ΔSCF r2SCAN with Berry-phase dipoles gives NV⁻ in diamond at (−0.3, −0.3, +1)% strain a linear Stark dipole along the z axis of 2.16 D.
VASP (PBE, k-mesh) predicts that the negatively charged NV center in cubic SiC strained by (−1%, −1%, 0%) has a linear Stark dipole along the z axis of 0.276 D.
ΔSCF r2SCAN with Berry-phase dipoles predicts that the NV⁻ center in 3C-SiC with three side Ge atoms under (−2, −2, +2)% strain has a linear Stark dipole along the z axis of 0.137 D.